compound  system  method  remark  result
the aqueous cleavage of the Si-N bond of Si(NH2)3-NHSi(OH)3 (a cluster model of silicon nitride) by water (helped by H3PO4)  3 further explicit waters, etchant at 1 mol/L, an alternative to the lowest path found, associative path  r2SCAN-D4/SMD//B3LYP-D4  this method missed its lab check; ωB97M-V's Si-N barriers are far below those from measured etch rates  activation free energy at 25 °C (largest rise from the reactants or any earlier minimum) 88.8 kJ/mol
amorphous Ga-Zn oxide (Ga:Zn = 5:1)  O atom (of a hydroxyl; neighbours Ga at 1.89 Å (which has 4 O), Ga at 1.94 Å (4 O); H at 0.968 Å; 0.97 Å from the defect) at interstitial H (charge +1; as a hydroxyl; nearest metals Ga at 2.5 Å, Ga at 2.6 Å, Ga at 3.1 Å, Ga at 3.4 Å and Ga at 3.5 Å)  HSE06 ΔSCF on r2SCAN geometries  a learned potential made the glass; without the cell's charged background, about 0.2 eV higher per unit of positive charge  ΔEB(O 1s) with respect to the pristine-film O average 2.47 eV